DFT results

According to DFT-r2SCAN, a neutral titanium-on-aluminum antisite defect (Ti_Al) (11-fold site) in tetragonal TiIrAl5 in #123 (calculated in a cell of 28 atoms) has a N(E) within ~0.4 eV of E_F of 0.416 states/eV per atom.
At the DFT-PBEsol level, sulfur on the oxygen site (S_O) (4-fold site) in post-perovskite CaIrO3 (1-in-18 replacement) shows a substitution energy of 3.18 eV.
At the DFT-r2SCAN level, a (010)-oriented surface of monoclinic MgSnZn2O4 in #8 (5.0 Å thick) shows a surface formation energy of 0.61 J/m^2.
According to DFT-PBEsol, germanium on the phosphorus site (Ge_P) in trigonal ordered InP0.5Sb0.5 in #156 (1-in-9 replacement) has a substitution energy of 0.55 eV.
At the DFT-r2SCAN level, sulfur on the phosphorus site (S_P) in orthorhombic Pd2SnP in #62 (1-in-8 replacement) shows a substitution energy of 0.29 eV.
At the DFT-r2SCAN level, the (110) surface of NiAu4Ag in P4/mmm (8.1 Å film) shows a surface formation energy of 1.21 J/m^2.
According to DFT-r2SCAN, tungsten on the cadmium site (W_Cd) in chalcopyrite CdSnAs2 (1-in-8 replacement) has a substitution energy of 2.93 eV.
At the optB88-vdW level, a neutral hafnium vacancy (V_Hf) (next to 6 Hf, 4 Ir and 4 Zn) in orthorhombic Hf4IrZn3 in #47 (calculated in a cell of 32 atoms) shows a N(E) within ~0.4 eV of E_F of 0.544 states/eV per atom.
According to r2SCAN+rVV10, HfTi2Ni2Si3 in Pm has a N(E) within ~0.4 eV of E_F of 0.782 states/eV per atom.
According to DFT-r2SCAN, a neutral oxygen vacancy (V_O) (site 2 of 3) in Ruddlesden-Popper SrGd2Al2O7 (calculated in a cell of 48 atoms) has a net magnetic moment of the simulation cell (spin only) of 56 Bohr magnetons and a highest spin magnetic moment among all atomic sites of 6.963 Bohr magnetons.
According to DFT-r2SCAN, carbon on the nitrogen site (C_N) (site 2 of 8) in monoclinic HfW3Mo4N8 in #6 (1-in-16 replacement) has an a-axis lattice constant of 5.042 Å, a lattice parameter b of 2.883 Å, a c-axis length of 11.37 Å, an average distance from the dopant site to its 6 nearest neighbors of 2.205 Å and an atomic volume change ΔΩ/Ω_0 of 0.388 %.
According to DFT-HSE06, arsenic on the tin site (As_Sn) in hexagonal Ti5Sn3 in #193 (dopant: As, 16.7%) has a N(E) within ~0.4 eV of E_F of 0.542 states/eV per atom.
At the DFT-r2SCAN level, monoclinic In5GaP3As3 in #6 shows a calculated max. energy gap near E_F of 0.443 eV and a calculated energy gap between occupied and unoccupied states of 0.443 eV.
According to HSE06+D3(BJ), chlorine on the selenium site (Cl_Se) (next to 3 Pt) in rhombohedral Pt3NiSe8 in #166 (1-in-32 replacement) has a N(E) within ~0.4 eV of E_F of 0.181 states/eV per atom.
At the DFT-HSE06 level, a neutral germanium vacancy (V_Ge) in monoclinic SnGeSi2O8 in #10 (calculated in a cell of 48 atoms) shows a calculated max. energy gap near E_F of 2.754 eV, a calculated energy gap between occupied and unoccupied states of 0.085 eV, a net magnetic moment of the simulation cell (spin only) of 4 Bohr magnetons and a highest spin magnetic moment among all atomic sites of 0.772 Bohr magnetons.
At the DFT (LDA) level, Ru substituting for Rh (next to 12 Rh) in YRh7 in Fm-3m (1 in 28) shows a N(E) within ~0.4 eV of E_F of 1.037 states/eV per atom.
According to DFT-r2SCAN, Fe substituting for Ti (8-fold site) in Ti5Ge3 in P63/mcm (1 in 20) has a N(E) within ~0.4 eV of E_F of 0.660 states/eV per atom, a DOS spin polarization near E_F of -1.05 % and a highest spin magnetic moment among all atomic sites of 2.688 Bohr magnetons.
At the DFT (LDA) level, tetragonal YRu4P2 in #136 shows a N(E) within ~0.4 eV of E_F of 0.772 states/eV per atom.
According to RS-DDH, a neutral boron vacancy (V_B) in monoclinic MgB2F8 in #12 (calculated in a cell of 33 atoms) (remark: doubtful) has a calculated max. energy gap near E_F of 7.568 eV.
At the DFT-r2SCAN level, a (100)-oriented surface of tetragonal InGa2As2Sb in #119 (10.5 Å thick) shows an ionisation energy of 4.82 eV.
According to DFT-PBEsol, a (11-20)-oriented surface of rhombohedral PdTe in #160 (16.6 Å thick) has a N(E) within ~0.2 eV of E_F of 0.377 states/eV per atom.
According to MACE-MPA-0+D3(BJ) (machine-learned potential), calcium on the strontium site (Ca_Sr) (site 2 of 2) in pseudowollastonite-type SrSiO3 (1-in-6 replacement) has a substitution energy of 0.17 eV.
According to MACE-MPA-0 (machine-learned potential), the (010) surface of Ca2ZnO3 in Immm (14.0 Å film) has a surface formation energy of 0.60 J/m^2.
According to DFT-PBEsol, tetragonal SrMg4 in #87 has a minimum optical phonon frequency ω_min at the Γ point (imaginary modes negative) of 64.40 cm⁻¹.